DFT results

Task: estimate the HSE06 result for Ce2AsCl2I (space group P4mm, #99).
Answer: largest atomic spin magnetic moment 0.988 Bohr magnetons